Relaxed structures from a DFT study of the aqueous cleavage of the Al-Sb bond of Al(OH)2(H2O)-SbH2 (a cluster model of AlSb) by HBr; 3 further explicit waters, its parts already together

They can include metastable forms and fragments. Learned potentials proposed many of the starting structures.

An intermediate (1 Al, 1 Br, 13 H, 6 O and 1 Sb atoms, singlet), relaxed in B3LYP-D4 in a continuum of water:
22
pbc="F F F"
O 1.363 1.136 1.154
Al -0.284 0.684 0.624
O -2.02 0.223 -0.076
O -0.094 -1.199 1.179
Sb -1.831 -2.79 -1.748
Br -1.406 1.273 2.825
O 0.395 0.215 -1.147
O -0.627 2.498 -0.083
O 3.023 0.297 -0.717
H -1.536 2.774 -0.289
H -2.75 0.235 0.568
H 1.391 0.142 -1.177
H -0.436 -1.883 0.557
H -0.841 -3.405 -0.459
H -0.401 -2.203 -2.54
H 0.033 -0.594 -1.569
H -2.097 -0.66 -0.591
H 3.416 -0.564 -0.506
H -0.205 3.24 0.382
H 0.814 -1.46 1.409
H 2.619 0.623 0.134
H 1.472 1.419 2.071

The products' complex (1 Al, 1 Br, 13 H, 6 O and 1 Sb atoms, singlet), relaxed in B3LYP-D4 in a continuum of water:
22
pbc="F F F"
O 0.146 -1.669 0.527
Al -0.106 -0.35 1.642
O 1.39 0.24 2.314
O -0.706 1.146 0.766
Sb -3.028 -0.914 -1.275
Br -1.747 -0.861 3.23
O 2.948 1.785 0.716
O 0.876 -0.742 -1.949
O 0.871 1.816 -1.027
H -0.599 -2.254 0.329
H 1.936 -0.375 2.824
H -0.059 1.491 -0.022
H -1.607 1.115 0.398
H -4.461 -1.496 -2.028
H -2.63 -2.487 -0.709
H -2.122 -1.153 -2.717
H 3.12 2.625 1.169
H 2.421 1.243 1.36
H 0.622 -1.123 -1.068
H 0.088 -0.868 -2.501
H 1.705 1.894 -0.493
H 0.941 0.935 -1.484
